Computed values

PbSnO$_{2}$ (P4mm, No. 99), biaxially strained by +3.6% in the (001) plane; r2SCAN+rVV10; V/N 18.7 Å³ per atom
MgFeO$_{2}$ (R$\bar{3}$m, No. 166), uniaxial strain ε = +2% along [1$\bar{1}$00]; PET-OMat-S (machine-learned potential); V/N 10.2 Å³ per atom